First-principles data

Compound, Space group, Theory, Result
Si8BAs, P1, PBEsol, "mean linear thermal expansion coefficient at room temperature (full QHA, PBEsol) 3.0 ppm/°C; degree of compensation of positive thermal expansion by NTE modes at room temperature, calculated with PBEsol 25 %; absolute value of the mean linear thermal expansion coefficient at room temperature (PBEsol) 3.0 ppm/°C"
TaCaN2, "R-3m, rhombohedral", PBEsol, "mean linear thermal expansion coefficient at room temperature (full QHA, PBEsol) 9.1 ppm/°C; degree of compensation of positive thermal expansion by NTE modes at room temperature, calculated with PBEsol 0.0 %"
Bi2NdLi3, "P-3m1, trigonal", "PBEsol, fully quasi-harmonic", "mean linear thermal expansion coefficient at room temperature (full QHA, PBEsol) 23.4 ppm/°C"
Th3P4-type Th3As4, -, PBEsol, "mean linear thermal expansion coefficient at room temperature (full QHA, PBEsol) 8.7 ppm/°C; degree of compensation of positive thermal expansion by NTE modes at room temperature, calculated with PBEsol 0.0 %"